Calculated properties

Calculations on Ba3SrAu2O4I2 (space group Cm) with HSE (remark: doubtful: it includes the strain energy of another functional's geometry) yield a mixing enthalpy with respect to R-3m Ba2AuO2I and R-3m Sr2AuO2I of 5.346 meV per atom.